First-principles data

the oxidation of the Si-C bond in the SiC-or-SiCO model cluster SiF3-CH2SiH3 by H2O2 in the presence of F⁻ in water (+3 explicit H2O, [preassociated etchant] = 1 M, stepwise oxidation) was studied in ωB97M-V/C-PCM//B3LYP-D4 (remark: this method missed its lab check; in ωB97M-V/SMD it lies below a neighboring minimum, so is no barrier from that side), where its relative free energy ΔG of transition state 2 (Si–O bond making accompanied by 2 H transfers) at 25 °C with the separated reactants taken as zero equals 49.2 kJ mol⁻¹.
Within one-shot HSE06 on r2SCAN+rVV10 orbitals and geometries, a freestanding (101)-oriented rutile GeO2 (P42/mnm) film 6 cation layers thick (2 × (one O → 2 F) per face, 2×1 cell, 46 Å²) (remark: not checked against measurements) is found to have a surface formation energy (mean of both faces, relative to the crystal and free HF and H2O at 0 K) of 0.60 J/m², a formation energy relative to bulk rutile (P42/mnm) phase and gas-phase HF and H2O at 0 K of 145.2 meV per cation, a reaction energy ΔEr of the pristine film with HF, releasing H2O, per O replaced by 2 F (negative if favourable) of -1.445 eV and a shift in bulk-based ionization potential from the bare-slab value (averaged over both surfaces) of 1.37 eV.
A surface Ge atom (bonded to 2 H and 2 Ge; 0.1 Å above the adsorbate-free surface's top heavy atom) beside reacted tBuOH (split into C4H9O (on Si) and H (on Ge)) on hydrogen-passivated Si0.5Ge0.5(100)-2×1 surface (one H on each dimer atom) (adsorbate coverage of 0.82 per nm²) was studied in r2SCAN+rVV10 (remark: one random arrangement of the alloy; other products may be lower), where its minimum Ge–H bond length equals 1.53 Å, its longest Ge-H bond distance equals 1.54 Å, its minimum Ge–Ge bond length equals 2.42 Å and its d_max(Ge–Ge) equals 2.43 Å.
Li and Sc co-doped wurtzite ZnO (8.33% and 8.33% of cation sites, respectively) (cell relaxed to zero stress, single Zn40Li4Sc4O48 SQS, all units switched together via the layered hexagonal phase) was studied in DFT (r2SCAN) (remark: the same calculation in r2SCAN+rVV10 missed its lab check; real films switch at far lower fields), where its intrinsic switching field from the maximum slope of the energy path, forward equals 10.7 MV/cm and its intrinsic coercive field from the maximum slope of the switching path, backward equals 9.5 MV/cm.
Within HSE06 on r2SCAN geometries, an In atom (with a share of the trapped electrons; neighbours O at 2.07, 2.09, 2.18 and 2.40 Å; nearest metal In at 2.66 Å; 2.68 Å from the defect) at interstitial H (charge -1; as a hydroxyl; nearest metals Ga at 2.3 Å, Ga at 2.6 Å, In at 2.6 Å, Ga at 2.6 Å and In at 2.7 Å) in amorphous oxide of In and Ga in the atomic ratio 1:1 (remark: such values missed their lab check, which had only other elements; a learned potential made the glass; metals trap two of the electrons, and in HSE06 such forms are almost never as stable as charge +1; includes a lasting rearrangement of the glass) is found to have a C_Q(¹¹⁵In) of -344 MHz and an EFG tensor asymmetry of 0.59.
the reaction CH3* → CH2* + H* on Al-terminated γ-TiAl(110) precovered with 10.2 CH3 per nm² (1.37 nm² surface supercell) was studied in RPBE//rev-vdW-DF2 (remark: not checked against measurements; the surface itself rearranges; the layer rearranges into a lower form than its reference; the layer has a lower arrangement that the search missed; may include a further rebuilding of the surface), where its ΔE of reaction with adsorbates at infinite separation equals -0.74 eV.
Within hybrid DFT (HSE06), a molybdenum interstitial defect in luzonite Ga3AlAs4 (ordered phase of the alloy) is found to have a minimum Mo–Ga interatomic distance in charge state +2 of 2.61 Å, a minimum Mo–Al interatomic distance in charge state +1 of 2.60 Å and a minimum Mo–Ga interatomic distance in charge state 0 of 2.55 Å.
an O₂Si≡Si• centre near the SiO2/Si(001) interface, model 2 (0.9 Å into the amorphous SiO2 from interface 1, total charge 0, reaction: Si-H + H2S → Si-SH + H2) was studied in r2SCAN + harmonic transition-state theory (remark: one path at one site in one model; only H's modes are counted; no tunnelling; not checked against measurements), where its H/D KIE for the forward step at 125 °C equals 3.3, its H/D KIE for the forward step at 400 °C equals 2.2, its H/D KIE for the reverse step at 125 °C equals 3.2 and its H/D KIE for the reverse step at 400 °C equals 2.4.